Simulation summary

Formula & System & Functional & Nearest-neighbour distance dNN of Au (neighbour: C), charge +2 [Å] & Gold displacement from the lattice site in the +2 charge state [Å] & Nearest-neighbour distance dNN of Au (neighbour: C), charge +1 [Å] & Gold displacement from the lattice site in the +1 charge state [Å] & Nearest-neighbour distance dNN of Au (neighbour: C), charge 0 [Å] & Gold displacement from the lattice site in the 0 charge state [Å] \\
\hline
cubic diamond (C) & substitutional Au impurity & HSE06 & 1.88 & 0.07 & 1.88 & 0.05 & 1.89 & 0.00 \\